monoclinic MgAu2SnS4 in P2 by r2SCAN -> shear modulus 12 GPa, Young's modulus 31 GPa